## Pd6CuAl2 (001) surface (#69), 6.1 Å film
LDA results
work function: 5.1 eV

## Zr3Fe2Ir (P4/mmm), (110) surface, 6.8 Å film
r2SCAN results
work function: 4.0 eV

## ordered SrMg0.5Zn0.5 (110) surface (#123), 13.7 Å film
rMS-RPBEl results
work function: 2.5 eV

## Nb2VMo (110) surface (#225), 8.9 Å film
BLYP results
work function: 3.6 eV